First-principles data

crystal, symmetry, case, functional, d(Ta–C) for the 3 closest C neighboring Ta or its starting site [angstrom], k_stretch(Ta–C) for the 3 nearest C neighbouring Ta or its starting site [eV/Å²], d(Ta–Si) for the 2 closest Si neighboring Ta or its starting site [angstrom], k_stretch(Ta–Si) for the 2 nearest Si neighbouring Ta or its starting site [eV/Å²], d(Ta–Si) for the 3rd closest Si neighboring Ta or its starting site [angstrom], Ta–Si stretching force constant for the 3rd nearest Si among the neighbors of Ta and of its initial site [eV/Å²]
4H-SiC, "P63mc, hexagonal", "carbon-site tantalum, 4H structure, tantalum shifted off the quasicubic carbon site to an interstitial-like position next to the vacancy, charge state +3", r2SCAN meta-GGA, 2.12, 11.8, 2.34, 18.1, 2.35, 17.7